Calculated properties

| formula | space group | case | theory | result | expt. |
|---|---|---|---|---|---|
| HgKSb | P63/mmc | - | r²SCAN+rVV10 | spectral bandwidth of optical hyperbolicity 0.00 eV; chroma 7; L* 71; a* value -6; CIELAB b* -4; fraction of incident solar radiation absorbed by a flat surface 63 % | - |
| wolframite-type ScTaO4 | P2/c | - | r²SCAN+rVV10 | wavenumber of the softest optical phonon 117 cm^-1; highest zone-centre vibrational frequency including the LO shift 843 cm^-1; total hyperbolic bandwidth 507 cm^-1; lowest IR-active phonon frequency 173 cm^-1 | - |
| Tc2TaZr | Fm-3m | - | r2SCAN | magnetic moment 0.00 Bohr magnetons per atom | - |
| 2H-SnS2 | - | - | HSE06+D3 | formation enthalpy -0.52 eV/atom | formation enthalpy = -154 kJ/mol (298 K) |
| rhombohedral NbKO3 | - | - | r2SCAN | hole effective mass in the heaviest direction 2.03 m₀; vertical energy spacing from the valence band edge to the next band below 0.02 eV; minimum interband spacing to the next-higher band over near-edge electron states 0.00 eV; smallest separation ΔE_min to the next band for near-edge hole states 0.02 eV; n-type Nv*K* 3.6 | - |
| KNaB2O4 | R-3 | - | r2SCAN | density 2.45 g/cc; energy above the convex hull of competing phases 21 meV/atom; cohesive energy of the solid 5.62 eV/atom | - |
| YAu2 | I4/mmm | - | r²SCAN with the coupling to phonons | Sommerfeld constant γ from r2SCAN 2.96 mJ/(mol K²) | - |
| LuSrLiN2 | P3m1 | - | HSE06 | computed minimum direct energy gap 3.42 eV | - |
| tetragonal CuSrO2 | - | - | derived from r²SCAN and from harmonic phonons (PBEsol) | volumetric heat capacity at 298 K (PBEsol, harmonic approximation) 2.73 MJ/(m³·K) | - |
| Ga3AlSe4 | P3m1 | start: r²SCAN | derived from G₀W₀@r²SCAN | computed abs(Eg(G0W0) − 2.3 eV) 0.11 eV | - |
| AlBe3Pd2Rh2 | P4/mmm | - | PBEsol | average volume per atom 11.4 Å3/atom | - |
| BiLaS2I2 | Pmm2 | - | HSE06 | computed minimum direct energy gap 2.48 eV | - |